Calculated properties

PBEsol+DMFT run on TiSn₃S₂Se₆ (space group P3m1), neutral Se antisite on the S site (Se_S) (site 2 of 2), 36-atom cell finished: largest lasting moment of a d shell in the paramagnet = 0.000 μB, largest instantaneous moment of a d shell = 1.440 μB
PBEsol+DMFT run on CaMnSb₂ (101) (space group P4/nmm), 4.0 Å film (remark: not the ground state) finished: largest lasting moment of a d shell in the paramagnet = 3.683 μB, largest instantaneous moment of a d shell = 3.795 μB
PBEsol+DMFT run on Fe₃Ir (space group Fm-3m), Al at the Fe position (Al_Fe) (next to 8 Fe), 1 in 24 finished: largest lasting moment of a d shell in the paramagnet = 2.429 μB, largest instantaneous moment of a d shell = 2.699 μB
PBEsol+DMFT run on NbCr₂Se₆ (space group C2/m), neutral vacant Cr site (Va_Cr), 27-atom cell finished: largest lasting moment of a d shell in the paramagnet = 3.014 μB, largest instantaneous moment of a d shell = 3.284 μB
PBEsol+DMFT run on CaNi₃O₄ (space group Pm-3n), neutral vacant Ni site (Va_Ni), 32-atom cell finished: largest lasting moment of a d shell in the paramagnet = 1.693 μB, largest instantaneous moment of a d shell = 1.806 μB
PBEsol+DMFT run on Mn₃GeC (space group Pm-3m), Sn at the Ge position (Sn_Ge), 1 in 7 finished: largest lasting moment of a d shell in the paramagnet = 1.084 μB, largest instantaneous moment of a d shell = 2.168 μB
PBEsol+DMFT run on Ti2Mn2Ir2GaSi (space group P-4m2) finished: largest lasting moment of a d shell in the paramagnet = 0.552 μB, largest instantaneous moment of a d shell = 1.897 μB
PBEsol+DMFT run on ZrTi₃CrC₅ (space group R3m) finished: largest lasting moment of a d shell in the paramagnet = 0.692 μB, largest instantaneous moment of a d shell = 2.028 μB